Calculated properties

At the GFN1-xTB (tight binding) level, GeSi₇ [Amm2, No. 38] (P = 3 GPa) shows a lowest q = 0 optical phonon frequency ν_opt (minus sign if imaginary) of 71.42 1/cm.
According to LDA, ZnHgTe₂ [R3m, No. 160] (-1% (0001) biaxial strain) has a lowest q = 0 optical phonon frequency ν_opt (minus sign if imaginary) of 26.65 1/cm.
According to LDA, NaBiF₄ [R-3m, No. 166] has a lowest q = 0 optical phonon frequency ν_opt (minus sign if imaginary) of 87.42 1/cm.
According to PET-OMat-S (machine-learned potential), Cd₄SSeTe₂ [P3m1, No. 156] has a lowest q = 0 optical phonon frequency ν_opt (minus sign if imaginary) of 25.01 1/cm.
At the PET-OMat-S (machine-learned potential) level, Zr4MgAlC2 [P-6m2] shows a lowest q = 0 optical phonon frequency ν_opt (minus sign if imaginary) of 49.38 1/cm.
At the r²SCAN level, cubic SrTiO₃ [Pm-3m, No. 221] (+1% [001] uniaxial strain) shows a lowest q = 0 optical phonon frequency ν_opt (minus sign if imaginary) of -121.1 1/cm.
At the RPBE level, MgCd₂ZnO₄ [Pm, No. 6] shows a lowest q = 0 optical phonon frequency ν_opt (minus sign if imaginary) of 60.42 1/cm.
At the MACE-MPA-0 (machine-learned potential) level, Sc₃In₂N₅ [C2/m, No. 12] shows a lowest q = 0 optical phonon frequency ν_opt (minus sign if imaginary) of 111.7 1/cm.
At the GGA-PBE level, tetragonal perovskite SrHfO₃ (remark: doubtful) shows a lowest q = 0 optical phonon frequency ν_opt (minus sign if imaginary) of -81.48 1/cm.
At the SevenNet-0 (machine-learned potential) level, WMo2 [Fmmm] shows a lowest q = 0 optical phonon frequency ν_opt (minus sign if imaginary) of 76.78 1/cm.
At the GGA-PBEsol level, Pt₂Si [I4/mmm, No. 139] (+3.6% [100] uniaxial strain) shows a lowest q = 0 optical phonon frequency ν_opt (minus sign if imaginary) of 140.6 1/cm.
At the rev-vdW-DF2 level, PbCdSSe [R3m, No. 160] shows a lowest q = 0 optical phonon frequency ν_opt (minus sign if imaginary) of 59.75 1/cm.
According to MACE-MPA-0 (machine-learned potential), AuSb2 [Pa-3] has a lowest q = 0 optical phonon frequency ν_opt (minus sign if imaginary) of 41.90 1/cm.
At the SevenNet-l3i5 (machine-learned potential) level, Mo₃SiC₄ [P-43m, No. 215] shows a lowest q = 0 optical phonon frequency ν_opt (minus sign if imaginary) of 92.60 1/cm.
According to GGA-PBEsol, Al₂PBi [P3m1, No. 156] has a lowest q = 0 optical phonon frequency ν_opt (minus sign if imaginary) of 24.95 1/cm.
According to PET-MAD-S 1.6 (machine-learned potential), TiMoCN [R3m] has a lowest q = 0 optical phonon frequency ν_opt (minus sign if imaginary) of 155.1 1/cm.